Calculated properties

gaseous B(CF3)2, name: bis(trifluoromethyl)boron | r2SCAN-D4//ωB97X-D3(BJ) (remark: not checked against measurements; a ground state's spin is unsure) | adiabatic electron affinity: 2.29 eV | anion vertical detachment energy: 2.59 eV
gaseous ZnH(NMe2), name: (dimethylamido)hydridozinc | ωB97M-V//ωB97X-D3(BJ) (remark: not checked against measurements; the ion is at best metastable) | adiabatic electron affinity: -0.25 eV | anion vertical detachment energy: 0.63 eV